First-principles data

1. amorphous Si2N2O with 1.7 NH2, 3.4 OH and 3.4 NH per nm², recoil ejection of O from the surface, kick along the outward normal to the O atom, which has 2 O-Si bonds to the surface and lies 2.79 Å below the highest atom, 1.18 nm² cell at 0 K: r2SCAN molecular dynamics (remark: not checked against measurements; a learned potential made the glass) estimated asymptotic outward kinetic energy of O for an initial recoil energy of 17.06 eV 1.79 eV